1. SiH3N(CH3)2 adsorbed on the Si-terminated CoSi2(111) surface pre-covered by 9.0 Cl nm⁻², 1.12 nm² of surface per periodic cell: r2SCAN+rVV10//rev-vdW-DF2 (remark: the same calculation in rev-vdW-DF2 missed its lab check on clean surfaces; the surface itself rearranges; may include a further rebuilding of the surface) surface binding energy of the adsorbate, Eb (negative if bound) -0.42 eV
2. O3 on Ru(0001) with 5.9 preadsorbed CH3 per nm², 1.02 nm² of surface per periodic cell: RPBE//rev-vdW-DF2 (remark: the same calculation in rev-vdW-DF2 missed its lab check on clean surfaces; includes a transfer of charge that depends on the cell, and is probably overstated; an adsorbed state may be short-lived; only a state on top of the layer, and a chemisorbed one may have been missed; it may split as it lands) surface binding energy of the adsorbate, Eb (negative if bound) -0.48 eV
3. H2 adsorbed on the N-precovered (9.6 nm⁻²), Si-terminated (112) surface of tetragonal WSi2, 1.24 nm² of surface per periodic cell: rev-vdW-DF2 (remark: this method missed its lab check on clean surfaces; the surface itself rearranges; the layer rearranges into a lower form than its reference; may include a further rebuilding of the surface) surface binding energy of the adsorbate, Eb (negative if bound) -0.10 eV, ΔΔE_ads vs. clean surface (positive = weaker binding) -0.04 eV
4. SiCl4 adsorbed at 4.0 N(CH3)2 nm⁻² precoverage on the Si-terminated tetragonal MoSi2(112) surface, 1.24 nm² of surface per periodic cell: optB88-vdW//rev-vdW-DF2 (remark: the same calculation in rev-vdW-DF2 missed its lab check on clean surfaces) surface binding energy of the adsorbate, Eb (negative if bound) -0.53 eV, ΔΔE_ads vs. clean surface (positive = weaker binding) -0.01 eV
5. Ni(CH2CHCH2)2 on the Al/Ni-terminated (110) surface of NiAl at an initial C2H5 coverage of 5.3 nm⁻², 0.94 nm² of surface per periodic cell: rev-vdW-DF2 (remark: this method missed its lab check on clean surfaces; the layer has a lower arrangement that the search missed) surface binding energy of the adsorbate, Eb (negative if bound) -0.47 eV
6. Ni(CH2CHCH2)2 on the Ni/Si-terminated (111) surface of NiSi at an initial CH3 coverage of 5.2 nm⁻², 1.16 nm² of surface per periodic cell: optB88-vdW//rev-vdW-DF2 (remark: the same calculation in rev-vdW-DF2 missed its lab check on clean surfaces) surface binding energy of the adsorbate, Eb (negative if bound) -0.65 eV
7. acetic acid adsorbed on AlN(10-10), with one OH on each top Al and one H on each top N, molecular adsorbate, areal density 1.08 nm⁻²: HSE06-D3//r2SCAN+rVV10 (remark: not checked against measurements; the surface is metastable, as it has a lower form) adsorption energy, negative when adsorption is favourable -0.86 eV
8. AlH3(N(CH3)3) adsorbed on Al-terminated θ-CuAl2(001) precovered with 6.2 I per nm², 1.46 nm² of surface per periodic cell: optB88-vdW//rev-vdW-DF2 (remark: the same calculation in rev-vdW-DF2 missed its lab check on clean surfaces; the layer rearranges into a higher form than its reference, and a lower one may exist) surface binding energy of the adsorbate, Eb (negative if bound) -1.00 eV, ΔΔE_ads vs. clean surface (positive = weaker binding) 0.72 eV
9. ZrCp(NMe2)3 adsorbed on amorphous Al2O3 with 7.2 F per nm², molecular adsorbate, areal density 0.45 nm⁻²: r2SCAN+rVV10 (remark: not checked against measurements; one small patch, and a learned potential made the glass; the surface is metastable, as it has a lower form; a bond of the surface opens) adsorption energy, negative when adsorption is favourable -2.39 eV
10. (CH3)2NNH2 on Rh(111) with 3.0 preadsorbed PF3 per nm², 1.01 nm² of surface per periodic cell: r2SCAN+rVV10//rev-vdW-DF2 (remark: the same calculation in rev-vdW-DF2 missed its lab check on clean surfaces; the slab's lower magnetic state isn't used) surface binding energy of the adsorbate, Eb (negative if bound) -2.30 eV, ΔΔE_ads vs. clean surface (positive = weaker binding) -0.31 eV
11. Ni(CO)4 adsorbed on Ni-terminated δ-Ni2Si(100) (axes b < a < c) precovered with 3.8 CO per nm², 1.05 nm² cell: RPBE//rev-vdW-DF2 (remark: the same calculation in rev-vdW-DF2 missed its lab check on clean surfaces; the layer rearranges into a higher form than its reference, and a lower one may exist; it may split as it lands) surface binding energy of the adsorbate, Eb (negative if bound) -0.29 eV
12. TaBr5 adsorbed on the Si-terminated TaSi2(10-12) surface pre-covered by 13.8 H nm⁻², 1.53 nm² of surface per periodic cell: rev-vdW-DF2 (remark: this method missed its lab check on clean surfaces; it may split as it lands) surface binding energy of the adsorbate, Eb (negative if bound) -1.08 eV
13. HI adsorbed on the Ir(111) surface precovered with 5.8 × 10^14 I atoms/cm², 1.03 nm² of surface per periodic cell: RPBE//rev-vdW-DF2 (remark: the same calculation in rev-vdW-DF2 missed its lab check on clean surfaces) surface binding energy of the adsorbate, Eb (negative if bound) -0.08 eV
14. HCl adsorbed on the Si-terminated Mo3Si(110) surface pre-covered by 11.8 N nm⁻², 1.35 nm² of surface per periodic cell: rev-vdW-DF2 (remark: this method missed its lab check on clean surfaces; the surface itself rearranges; the layer rearranges into a lower form than its reference; an adsorbed state may be short-lived; may include a further rebuilding of the surface) surface binding energy of the adsorbate, Eb (negative if bound) -0.23 eV, ΔΔE_ads vs. clean surface (positive = weaker binding) 0.06 eV
15. ruthenocene on clean Ag(111), molecular adsorbate, areal density 0.87 nm⁻²: rev-vdW-DF2 (remark: the same calculation in r2SCAN+rVV10 missed its lab check) adsorption energy, negative when adsorption is favourable -0.53 eV
16. AlHMe2 adsorbed on bare monoclinic HfO2(-111), molecular adsorbate, areal density 0.76 nm⁻²: r2SCAN+rVV10 (remark: not checked against measurements; counts from the monomer, though the vapour can be largely dimers) adsorption energy, negative when adsorption is favourable -2.80 eV
17. additional CH3 adsorbed on Al/Sc-terminated Al3Sc(111) precovered with 8.6 CH3 per square nanometre, 1.16 nm² of surface per periodic cell: rev-vdW-DF2 (remark: this method missed its lab check on clean surfaces) surface binding energy of the adsorbate, Eb (negative if bound) -1.45 eV, ΔΔE_ads vs. clean surface (positive = weaker binding) 0.73 eV
18. pyridine adsorbed on bare tetragonal W2N(001), of the β-Mo2N type, molecular adsorbate, areal density 0.68 nm⁻²: vdW-DF2 (remark: the same calculation in r2SCAN+rVV10 missed its lab check; the surface is metastable, as it has a lower form) adsorption energy, negative when adsorption is favourable -2.04 eV
19. C2H4 on the GaN(0001) surface with 3/4 ML NH2 and 1/4 ML NH3 on the top Ga atoms, molecular adsorbate, areal density 0.95 nm⁻²: r2SCAN+rVV10 (remark: not checked against measurements; the slab has an unscreened polarization field) adsorption energy, negative when adsorption is favourable -0.24 eV
20. Hf(NEtMe)4 adsorbed on hydroxylated rutile SnO2(110), with 4.7 terminal OH and 4.7 bridging OH per nm², molecular adsorbate, areal density 0.58 nm⁻²: RPBE-D3//r2SCAN+rVV10 (remark: not checked against measurements; the gap nearly closes, so it's sensitive to the cell and method; depends on the slab's thickness; at best metastable, as a reacted form is lower in r2SCAN+rVV10) adsorption energy, negative when adsorption is favourable -1.39 eV
21. OH adsorbed on fluorinated anatase TiO2(001), with 4.7 terminal F per nm², coverage 0.78 per nm², intact: RPBE-D3//r2SCAN+rVV10 (remark: not checked against measurements; the real surface's reconstruction is left out) adsorption energy, negative when adsorption is favourable -0.74 eV
22. pyridine adsorbed on Ge(111), with one Cl on each top Ge atom, molecular adsorbate, areal density 0.80 nm⁻²: r2SCAN+rVV10 (remark: not checked against measurements) adsorption energy, negative when adsorption is favourable -0.31 eV
23. SiH(CH3)3 on Mo(110) with 4.5 preadsorbed N(CH3)2 per nm², 1.12 nm² of surface per periodic cell: RPBE//rev-vdW-DF2 (remark: the same calculation in rev-vdW-DF2 missed its lab check on clean surfaces) surface binding energy of the adsorbate, Eb (negative if bound) 0.21 eV
24. atomic I adsorbed on Ru/Si-terminated CsCl-type RuSi(110) precovered with 5.1 I per nm², 0.97 nm² of surface per periodic cell: RPBE//rev-vdW-DF2 (remark: the same calculation in rev-vdW-DF2 missed its lab check on clean surfaces) surface binding energy of the adsorbate, Eb (negative if bound) -1.12 eV, ΔΔE_ads vs. clean surface (positive = weaker binding) 1.00 eV